Simulation summary

r²SCAN+D3(BJ) predicts that trigonal Y2H2ClI3 in P3m1 has an atomic volume of 24.8 Å³ per atom.

r²SCAN+D3(BJ) predicts that SrCaAgMg in Pm (1 + 1 superlattice) has a heat of formation of -0.11 eV per atom.

HSE06+D3(BJ) predicts that trigonal Zr2Sn2S5Se2Te in P3m1 (2 + 2 superlattice) has a calculated energy band gap of 0.00 eV.

HSE06+D3 gives an atomically thin sheet of SrH2S2 (two layers, turned 180°, H over H) an ionisation energy of 6.02 eV.

vdW-DF gives monoclinic Ca2HfTiSb4 in P2/m (1 + 1 superlattice) (remark: doubtful: it includes the strain energy of another functional's geometry) a heat of formation of -0.71 eV per atom.

PBEsol gives NbWB4 in R-3m (2 + 2 superlattice) a heat of formation of -0.54 eV per atom.

PBEsol gives hexagonal GdAlGa in P6/mmm (1 + 1 superlattice) a net spin moment of 2.37 μB/atom.

r2SCAN gives tetragonal Ti4CdAu in P4/mmm (1 + 1 superlattice) an atomic volume of 17.6 Å³ per atom.